Ba₅SrO₆ (space group C2/m), La substituting for Sr (La(Sr)), in the growth that favours it most
functional: r2SCAN with HSE06 band edges
remark: Its formation energy is below zero at every Fermi level, so either the crystal takes up this defect in bulk, or a competing phase that would limit it isn't listed
formation energy (charge +1, Fermi level at VBM): -3.61 eV
formation energy (charge 0, Fermi level at VBM): -0.13 eV

zinc blende ZnS, Ge substituting for S (Ge(S)), in the growth that favours it most
functional: r2SCAN with HSE06 band edges
formation energy (charge +4, Fermi level at VBM): 0.04 eV
formation energy (charge +3, Fermi level at VBM): 0.53 eV
formation energy (charge +1, Fermi level at VBM): 1.38 eV
formation energy (charge 0, Fermi level at VBM): 2.63 eV
formation energy (charge -1, Fermi level at VBM): 4.55 eV
formation energy (charge -2, Fermi level at VBM): 7.26 eV

Mg₃Al₂Si₃O₁₂ garnet, vacant Mg site (Va(Mg)), in the growth that favours it most
functional: r2SCAN with HSE06 band edges
remark: further charges may be stable
formation energy (charge +4, Fermi level at VBM): 3.91 eV
formation energy (charge +2, Fermi level at VBM): 3.83 eV
formation energy (charge 0, Fermi level at VBM): 4.51 eV
formation energy (charge -1, Fermi level at VBM): 5.16 eV
formation energy (charge -2, Fermi level at VBM): 7.43 eV

Mg₂Sn₂As₃P (space group C2), As-on-P antisite (As(P)), in the growth that favours it most
functional: r2SCAN+rVV10 with HSE06 band edges
formation energy (charge 0, Fermi level at VBM): 0.00 eV

MgAl2O4 spinel (space group Fd-3m), interstitial H, in the growth that favours it most
functional: r2SCAN with HSE06 band edges
formation energy (charge +1, Fermi level at VBM): -1.35 eV
formation energy (charge 0, Fermi level at VBM): 4.01 eV
formation energy (charge -1, Fermi level at VBM): 8.79 eV

Mg₆ZrO₈ (space group Fm3̄m), vacant O site (Va(O)), site 24e at 0.24 0 0, in the growth that favours it most
functional: r2SCAN with HSE06 band edges
remark: The perfect crystal gains by a distortion that a defect or a carrier set off in another calculation, so it is probably unstable at 0 K, and these numbers are for the undistorted form
formation energy (charge +2, Fermi level at VBM): -5.35 eV
formation energy (charge +1, Fermi level at VBM): -2.46 eV
formation energy (charge 0, Fermi level at VBM): 1.63 eV
formation energy (charge -1, Fermi level at VBM): 7.41 eV
formation energy (charge -2, Fermi level at VBM): 13.70 eV

15R-silicon carbide, C-on-Si antisite (C(Si)), site 3a at 0 0 0.27, in the growth that favours it most
functional: r2SCAN with HSE06 band edges
formation energy (charge 0, Fermi level at VBM): 3.29 eV

C2H10N2O6P2Zn2 (space group P21/c), N vacancy, in equilibrium with the phases into which the crystal would decompose
functional: r2SCAN+rVV10 with HSE06 band edges
formation energy (charge +1, Fermi level at VBM): -1.48 eV
formation energy (charge 0, Fermi level at VBM): 2.67 eV
formation energy (charge -1, Fermi level at VBM): 5.86 eV